First-principles data

TaN [#187], Be_{N} center by RPBE on r2SCAN geometries (remark: not checked against measurements; may not be converged with the cell's size) => dissolution energy of Be with bulk Be and N₂ as reference states 5.45 eV
ZrB₂ [#191], Y_{Zr} center, rich limits set by the pure elements or spontaneous vacancies, ignoring other compounds by optB86b-vdW on r2SCAN geometries (remark: not checked against measurements; may not be converged with the cell's size) => Y impurity formation energy in the Zr-rich limit, referenced to bulk Y 1.10 eV, Y impurity formation energy in the B-rich limit, referenced to bulk Y -2.05 eV
HfN [#225], Br bound to the Hf vacancy, Br next to 6 N and 4 Hf, including the vacancy's formation, Br taken from HBr with release of H2, removed Hf referred to the pure element by r2SCAN+rVV10 on rescaled r2SCAN geometries (remark: not checked against measurements) => solution energy without ZPE correction 6.82 eV, ZPE-corrected solution energy (ZPE from r2SCAN) 6.83 eV
NiSi [#62], Brᵢ center, most stable site, Br takes a site of Si and pushes that atom out, Br next to 6 Ni and 3 Si, one Si atom moved from its own site to a site of Ni, host Ni displaced off the lattice sites, Br taken from HBr with release of H2 by PBEsol on rescaled r2SCAN geometries (remark: not checked against measurements; the small cell strains the interstitial, raising its energy) => solution energy without ZPE correction 5.67 eV, ZPE-corrected solution energy (ZPE from r2SCAN) 5.67 eV